Computed values

At the r2SCAN level, orthorhombic Nb2TaK3O9 (space group #38) shows a lattice constant a of 3.978 Å, a b lattice parameter of 17.07 Å, a c of 5.705 Å, a theoretical density of 5.383 g/cm^3, a mean nearest-neighbour (NN) spacing of 2.089 Å and a shortest K–neighbor distance in the first coordination shell of 2.753 Å.